- NBN_ads on ruthenium (0001): rev-vdW-DF2 total net Bader charge summed over the adsorbate atoms -1.25 e, work function shift on adsorption at 1 adsorbate per 1.02 nm² -0.04 eV, harmonic ν_max of the adsorbate 1242 cm⁻¹
- SiCH3* on W(110): rev-vdW-DF2 total net Bader charge summed over the adsorbate atoms -0.19 e, work function shift on adsorption at 1 adsorbate per 1.14 nm² -0.33 eV, harmonic ν_max of the adsorbate 3032 cm⁻¹
- Cu(111) with adsorbed NF3 and no other surface species or termination layer, undissociated, 1.14 molecules/nm²: r2SCAN+rVV10 (remark: at best metastable, as a reacted form is lower in r2SCAN+rVV10) q_ads (Bader, net) -0.04 e, Φ(with adsorbate) − Φ(without adsorbate) -0.23 eV
- O3 adsorbed on the α-cristobalite SiO2 (101) surface with 2.4 OSiMe3 nm⁻² and 2.4 OH nm⁻², undissociated, 0.61 molecules/nm²: r2SCAN+rVV10 (remark: one of several forms of this termination; at best metastable, as a reacted form is lower in r2SCAN+rVV10) q_ads (Bader, net) -0.03 e, adsorbate-induced shift of the vacuum level 0.03 eV
- SiH2CH3 adsorbed on Si-terminated NiSi2(111): rev-vdW-DF2 total net Bader charge summed over the adsorbate atoms 0.17 e, work function shift on adsorption at 1 adsorbate per 1.15 nm² -0.20 eV, harmonic ν_max of the adsorbate 3018 cm⁻¹
- Al(CH3CH(CH2)CH3)I bound to the Al termination of Al3Ti(110): rev-vdW-DF2 (remark: some starts fell apart, so it may be short-lived) total net Bader charge summed over the adsorbate atoms -0.52 e, work function shift on adsorption at 1 adsorbate per 1.4 nm² 0.02 eV, harmonic ν_max of the adsorbate 3001 cm⁻¹
- NH2 adsorbed on hydroxylated β-Ga2O3(010) with 5.8 terminal OH and 5.8 bridging OH per nm², undissociated, 0.73 molecules/nm²: r2SCAN+rVV10 q_ads (Bader, net) 0.05 e, adsorbate-induced shift of the vacuum level -0.35 eV, modulus of the adsorbate's Hirshfeld-projected spin magnetic moment 0.89 Bohr magnetons
- Mo(NH3)Cl4 adsorbed on Mo/N-terminated β-Mo2N(001): rev-vdW-DF2 total net Bader charge summed over the adsorbate atoms -1.11 e, work function shift on adsorption at 1 adsorbate per 1.08 nm² -0.83 eV, harmonic ν_max of the adsorbate 3460 cm⁻¹
- BCl3 adsorbed on bare bixbyite Y2O3(111), coverage 0.52 per nm², intact: r2SCAN+rVV10 (remark: at best metastable, as a reacted form is lower in r2SCAN+rVV10) q_ads (Bader, net) -0.04 e, adsorbate-induced shift of the vacuum level 0.65 eV
- O adatom on Ir(111) precovered with 9.7 O atoms per nm², supercell area of 1.03 nm²: rev-vdW-DF2 (remark: the search may have missed a lower arrangement of the layer) total net Bader charge summed over the adsorbate atoms -0.72 e, change in surface work function after adsorption 0.01 eV, harmonic ν_max of the adsorbate 510 cm⁻¹
- AlEt3 adsorbed on Si0.5Ge0.5(100)-(2×1), with one H on each dimer atom, undissociated, 0.82 molecules/nm²: r2SCAN+rVV10 (remark: one random arrangement of the alloy; at best metastable, as a reacted form is lower in r2SCAN+rVV10) q_ads (Bader, net) -0.01 e, adsorbate-induced shift of the vacuum level 0.22 eV
- atomic F adsorbed on bare GaAs(110), coverage 0.74 per nm²: r2SCAN+rVV10 q_ads (Bader, net) -0.75 e, adsorbate-induced shift of the vacuum level 0.29 eV, modulus of the adsorbate's Hirshfeld-projected spin magnetic moment 0.00 Bohr magnetons
- BuNH2 adsorbed on bare θ-TaN(0001), ending in Ta, undissociated, 1.12 molecules/nm²: r2SCAN+rVV10 (remark: the surface is metastable, as it has a lower form) q_ads (Bader, net) -0.05 e, Φ(with adsorbate) − Φ(without adsorbate) -1.43 eV
- aniline adsorbed on bare AlN(10-10), undissociated, 1.08 molecules/nm²: r2SCAN+rVV10 q_ads (Bader, net) -0.08 e, adsorbate-induced shift of the vacuum level -1.19 eV
- tBuNH2 adsorbed on bare Ge(100), with buckled dimers (p(2×2)), undissociated, 0.78 molecules/nm²: r2SCAN+rVV10 q_ads (Bader, net) 0.12 e, adsorbate-induced shift of the vacuum level -1.00 eV
- SiH3(NiPr2) precursor or reactant on an unpassivated monoclinic ZrO2(-111) surface, undissociated, 0.75 molecules/nm²: r2SCAN+rVV10 q_ads (Bader, net) 0.18 e, adsorbate-induced shift of the vacuum level -0.23 eV
- Hf(NH3)Cl2 adsorbate on the Hf/N-terminated HfN(100) facet: rev-vdW-DF2 (remark: the program warned about an electronic state) total net Bader charge summed over the adsorbate atoms -0.34 e, work function shift on adsorption at 1 adsorbate per 1.03 nm² -0.57 eV, harmonic ν_max of the adsorbate 3452 cm⁻¹
- adsorbed HfCl4 on the hydroxylated (001) surface of monoclinic HfO2, with 7.6 bridging OH groups per nm², undissociated, 0.95 molecules/nm²: r2SCAN+rVV10 (remark: partly dissociated, with a bond stretched by over 18%) q_ads (Bader, net) -0.10 e, adsorbate-induced shift of the vacuum level 1.28 eV
- InMe3 adsorbed on Si(100)-(2×1), with one F on each dimer atom, undissociated, 0.85 molecules/nm²: r2SCAN+rVV10 (remark: at best metastable, as a reacted form is lower in r2SCAN+rVV10) q_ads (Bader, net) 0.08 e, adsorbate-induced shift of the vacuum level -0.34 eV
- Ti(CH3)(NH3)Cl3 adsorbate on the N/Ti-terminated TiN(100) facet: rev-vdW-DF2 total net Bader charge summed over the adsorbate atoms -0.80 e, work function shift on adsorption at 1 adsorbate per 1.07 nm² -0.02 eV, harmonic ν_max of the adsorbate 3470 cm⁻¹
- SiMe3(NMe2) adsorbed on a free monolayer of WS2, undissociated, 0.72 molecules/nm²: r2SCAN+rVV10 q_ads (Bader, net) 0.01 e, adsorbate-induced shift of the vacuum level -0.19 eV
- HfCl4/β-Si3N4(0001) with 6.0 nm⁻² Si–H and 6.0 nm⁻² NH, undissociated, 0.67 molecules/nm²: r2SCAN+rVV10 q_ads (Bader, net) -0.05 e, adsorbate-induced shift of the vacuum level 0.51 eV
- SiH3 adsorbed on Si-terminated tetragonal WSi2(112): rev-vdW-DF2 (remark: some starts fell apart, so it may be short-lived) total net Bader charge summed over the adsorbate atoms 0.06 e, work function shift on adsorption at 1 adsorbate per 1.24 nm² 0.01 eV, harmonic ν_max of the adsorbate 2144 cm⁻¹
- NH2 adsorbed on fluorinated α-Al2O3(0001), with 15.3 bridging F per nm², coverage 0.73 per nm², intact: r2SCAN+rVV10 q_ads (Bader, net) 0.01 e, adsorbate-induced shift of the vacuum level -0.33 eV, modulus of the adsorbate's Hirshfeld-projected spin magnetic moment 0.98 Bohr magnetons